| formula | symmetry | system | functional | remark | result |
|---|---|---|---|---|---|
| MoSe2 | - | sheet | PBE+D2 | - | calculated band gap 1.44 eV |
| SnSe2 | - | ultrathin sheet, parallel-stacked bilayer, Se on top of Sn | PBE+D3 | - | electron affinity 5.24 eV |
| Sr2Ba2TeSe3 | P4/mmm, #123 | 1/1 superlattice | PBE | - | mean electron mass 0.39 electron masses |
| Co2Ni2GeSi3 | Pm | - | PW91 | doubtful: it includes the strain energy of another functional's geometry | energy of formation -0.43 eV per atom |
| Ca2Sr2As2O | I4/mmm, #139 | 1/1 superlattice | MACE-MPA-0+D3(BJ) (machine-learned potential) | - | bulk modulus 56 GPa |
| AlGaIn2As4 | Pm, #6 | - | PBE | - | mean distance from As to its 4 nearest neighbours 2.586 Å |
| BiRuO3 | R3c | - | MACE-MPA-0 (machine-learned potential) | - | volume 12.8 Å³ per atom |
| In4P2SbAs | Pmm2, #25 | 1/1 superlattice | PET-MAD-S 1.6 (machine-learned potential) | - | elastic Debye temperature 241.4 K |